Calculated properties

According to r²SCAN+rVV10, the etch step (*Ge)(*GeH)GeF2 + HF(g) + HF(g) → (*GeH)GeF3 + *GeH + HF(g) (HF breaking the Ge-Ge back bond, with a second HF as the proton's relay; once the site has reacted with 1 HF) on H/Ge(110) at a coverage of one H on every top-layer Ge atom (in-plane cell area of 1.36 nm²) has a length of the new Ge-F bond in the product of 1.74 Å and a length of the new Ge-H bond in the product of 1.54 Å.